Crystal & Space group & System & Theory & Remark & Result \\
\hline
(010)-oriented Ba$_3$NbP$_3$O surface & No. 62 & Ba termination above P & r2SCAN+rVV10 & - & occupied surface-state energy relative to the VBM 0.12 eV; isotropic surface stress f (tensile positive) 0.6 N/m \\
okayamalite (Ca$_2$SiB$_2$O$_7$) & - & (201) slab, 2 O termination above O & DFT-r2SCAN & - & occupied surface-state energy relative to the VBM 0.43 eV; energy separation of unfilled surface states below the conduction-band bottom 0.79 eV; isotropic surface stress f (tensile positive) 1.1 N/m \\
(012)-oriented SbAsSe$_3$ surface & No. 11 & half a layer of Se termination above As & r2SCAN+rVV10 & - & occupied surface-state energy relative to the VBM 0.11 eV; isotropic surface stress f (tensile positive) -0.4 N/m \\
(100)-oriented Sr$_2$SnSbAs surface & No. 11 & SnSb termination above Sr & r2SCAN+rVV10 & - & occupied surface-state energy relative to the VBM 0.11 eV; isotropic surface stress f (tensile positive) 0.3 N/m \\
(110)-oriented Ba$_2$PtHfO$_6$ surface & No. 225 & half a layer of O termination above Ba$_2$PtHfO$_2$ & DFT-r2SCAN & - & occupied surface-state energy relative to the VBM 0.21 eV; energy separation of unfilled surface states below the conduction-band bottom 1.12 eV; isotropic surface stress f (tensile positive) 0.7 N/m \\
(010)-oriented ordered BaSe$_{0.8}$S$_{0.2}$ surface & No. 71 & Ba$_5$Se$_4$S termination above Ba$_5$Se$_4$S & r2SCAN+rVV10 & - & occupied surface-state energy relative to the VBM 0.17 eV; isotropic surface stress f (tensile positive) 0.7 N/m \\
(100)-oriented orthorhombic CaHfO$_3$ surface & - & 2 O termination above CaO & DFT-r2SCAN & - & occupied surface-state energy relative to the VBM 0.36 eV; energy separation of unfilled surface states below the conduction-band bottom 0.22 eV; isotropic surface stress f (tensile positive) 0.6 N/m \\
(010)-oriented CuNi$_2$(PO$_4$)$_2$ surface & No. 14 & O (out of PO$_2$) termination above PO (out of PO$_2$), Ni, O, O, Cu, O, O, Ni and PO$_2$ & r2SCAN+U & - & occupied surface-state energy relative to the VBM 0.97 eV; isotropic surface stress f (tensile positive) 1.7 N/m \\
(101)-oriented scheelite-type CaMoO$_4$ surface & No. 88 & O termination above O, Mo and O & DFT-r2SCAN & - & occupied surface-state energy relative to the VBM 0.59 eV; isotropic surface stress f (tensile positive) 1.0 N/m \\
(101)-oriented YCuS$_2$ surface & No. 62 & S termination above Cu & DFT-r2SCAN & - & occupied surface-state energy relative to the VBM 0.38 eV; energy separation of unfilled surface states below the conduction-band bottom 0.27 eV; isotropic surface stress f (tensile positive) 0.2 N/m \\
(211)-oriented GeF$_2$ surface & No. 62 & half a layer of F termination above F, half a layer of Ge, half a layer of F and F & r2SCAN+rVV10 & - & occupied surface-state energy relative to the VBM 0.44 eV; average isotropic surface stress (positive = tensile) 0.0 N/m \\
(010)-oriented NaNd$_2$OsO$_6$ surface & No. 14 & O termination above O & DFT-r2SCAN & 4f levels left out & occupied surface-state energy relative to the VBM 0.55 eV; isotropic surface stress f (tensile positive) -0.3 N/m \\